DFT results

When the reaction Ru(dmbd)(CO)3 → C9H9O3Ru* + H* (by C-H scission; Ru(dmbd)(CO)3 = tricarbonyl(2,3-dimethylbutadiene)ruthenium) at a full inhibitor layer of pyridine (bound by pyridine → pyridine*; 2.5 per nm²) on clean Ru(0001) (cell footprint 1.57 nm², gas pressure set to 10 Pa) is calculated with transition-state theory on optB88-vdW//r2SCAN+rVV10 (remark: not checked against measurements; with estimated vibrations), the log10 of the surface reaction rate constant relative to the adsorbed state, k in s⁻¹, T = 250 °C is -9.1. We ran transition-state theory on rev-vdW-DF2//r2SCAN+rVV10 on the reaction HfCl4 → HfCl3* + Cl* at a full inhibitor layer of hexafluoroacetylacetone (enol) (bound by Hhfac → C5HO2F6* + ½ H2; 2.7 per nm²) on clean Cu(111) (cell footprint 1.48 nm², gas pressure set to 10 Pa) (remark: not checked against measurements; from a constrained structure, not a true saddle; the inhibitors move aside, over an unknown barrier; the top may be a constrained point on the way into the layer; with estimated vibrations) and found that its log10 of the surface reaction rate constant relative to the adsorbed state, k in s⁻¹, T = 250 °C is 3.9. When the reaction ethanedithiol → C2H5S2* + H* (by S-H scission, opening one of the surface's Si-N bonds; ethanedithiol = 1,2-ethanedithiol) on amorphous Si3N4 with 4.3×10¹⁴ cm⁻² NH2 and 4.3×10¹⁴ cm⁻² NH (cell footprint 1.16 nm², gas pressure set to 10 Pa) is calculated with transition-state theory on rev-vdW-DF2//r2SCAN+rVV10 (remark: this method missed its lab check on sticking probabilities; a lower path may exist; its edge-sharing tetrahedra may be unusually reactive; one patch of a glass that a learned potential made; the slab has a lower form; with estimated vibrations), the log10 of the surface reaction rate constant relative to the adsorbed state, k in s⁻¹, T = 250 °C is 5.9. When the reaction O-[C3H9Si]* + AlMe2(OiPr) → O-AlMe(OiPr)* + [C3H9Si]Me (AlMe2(OiPr) = isopropoxodimethylaluminium) at a full inhibitor layer of (dimethylamino)trimethylsilane (bound by SiMe3(NMe2) + H* → SiC3H9* + C2H7N; 2.8 per nm²) on amorphous SiO2 surface with an OH density of 4.1 nm⁻² (cell footprint 1.45 nm², gas pressure set to 10 Pa) is calculated with transition-state theory on HSE06-D3(BJ)//r2SCAN+rVV10 (remark: not checked against measurements; one patch of a glass that a learned potential made; the slab has a lower form; with estimated vibrations), the log10 of the surface reaction rate constant relative to the adsorbed state, k in s⁻¹, T = 250 °C is -7.4. When the reaction O-H* + MoCl5 → O-MoCl4* + HCl at a full inhibitor layer of ethanethiol (bound by EtSH + OH* → C2H5S* + H2O; 4.5 per nm²) on amorphous Al2O3 surface with an OH density of 7.2 nm⁻² (cell footprint 1.11 nm², gas pressure set to 10 Pa) is calculated with transition-state theory on optB88-vdW//r2SCAN+rVV10 (remark: not checked against measurements; an unconfirmed saddle; one patch of a glass that a learned potential made; the slab has a lower form; with estimated vibrations), the log10 of the surface reaction rate constant relative to the adsorbed state, k in s⁻¹, T = 400 °C is -3.3. When the reaction Si-H* + GeH4 → Si-GeH3* + H2 on Si(100)-(2×1) with H-Si-Si-H surface dimers (one H per dimer atom) (cell footprint 1.18 nm², gas pressure set to 10 Pa) is calculated with transition-state theory on optB88-vdW//r2SCAN+rVV10 (remark: r2SCAN+rVV10 missed its lab check on sticking probabilities; a lower path may exist; with estimated vibrations), the log10 of the surface reaction rate constant relative to the adsorbed state, k in s⁻¹, T = 250 °C is -8.1. We ran transition-state theory on optB88-vdW//r2SCAN+rVV10 on the reaction Hf(NMe2)4 → Hf(NMe2)3* + NMe2* (Hf(NMe2)4 = tetrakis(dimethylamido)hafnium) at a full inhibitor layer of 2,2,6,6-tetramethyl-3,5-heptanedione (enol) (bound by Hthd → C11H19O2* + ½ H2; 1.3 per nm²) on clean W(110) (cell footprint 1.48 nm², gas pressure set to 10 Pa) (remark: not checked against measurements; with estimated vibrations) and found that its log10 of the surface reaction rate constant relative to the adsorbed state, k in s⁻¹, T = 250 °C is -8.4. When the reaction [C2H3O2]* + Hf(MeCp)2Me2 → Me* + [C2H3O2]Hf(MeCp)2Me* (Hf(MeCp)2Me2 = dimethylbis(methylcyclopentadienyl)hafnium) at a full inhibitor layer of acetic acid (bound by AcOH + OH* → C2H3O2* + H2O; 6.7 per nm²), less one molecule per cell, on amorphous HfO2 with 6.7 OH per nm² (1.19 nm² cell, gas at 10 Pa) is calculated with transition-state theory on HSE06-D3(BJ)//r2SCAN+rVV10 (remark: not checked against measurements; one patch of a glass that a learned potential made; with estimated vibrations), the log10 of the surface reaction rate constant relative to the adsorbed state, k in s⁻¹, T = 250 °C is -4.2. We ran transition-state theory on HSE06-D3(BJ)//r2SCAN+rVV10 on the reaction MoO2Cl* + H2 → (MoO2Cl·H2)* (with its H-H bond parted) on hydroxylated monoclinic ZrO2(-111), with 4.5 bridging OH per nm², carrying the product of O-H* + MoO2Cl2 → O-MoO2Cl* + HCl (cell footprint 1.33 nm², gas pressure set to 10 Pa) (remark: not checked against measurements; the precursor's own reaction is doubtful; with estimated vibrations) and found that its log10 of the surface reaction rate constant relative to the adsorbed state, k in s⁻¹, T = 250 °C is -5.2. When the reaction Ru(PhEt)(Et-chd) → Ru(PhEt)* + Et-chd* (Ru(PhEt)(Et-chd) = (1-ethyl-1,4-cyclohexadiene)(ethylbenzene)ruthenium) at a full inhibitor layer of trimethoxy(propyl)silane (bound by Si(nPr)(OMe)3 → SiC5H13O2* + CH3O*; 1.7 per nm²) on clean (100)-oriented TiN surface (cell footprint 1.78 nm², gas pressure set to 10 Pa) is calculated with transition-state theory on optB88-vdW//r2SCAN+rVV10 (remark: not checked against measurements; from a constrained structure, not a true saddle; its electronic state is in doubt; with estimated vibrations), the log10 of the surface reaction rate constant relative to the adsorbed state, k in s⁻¹, T = 250 °C is -27.3.